When Ni2Mn3GaO8 (space group #13) is calculated with PBE+U, the ΔHf is -1.78 eV/atom.
When Ga3B3As4Bi2 (space group #156) is calculated with DFT-PBEsol, the ΔHf is 0.19 eV/atom.
We ran rev-vdW-DF2 on Cu2VTe3 (space group P21/m) and found that its ΔHf is -0.16 eV/atom.
When Ga4AlBP4Sb2 (space group #8) is calculated with WC (remark: doubtful: it includes the strain energy of another functional's geometry), the ΔHf is -0.21 eV/atom.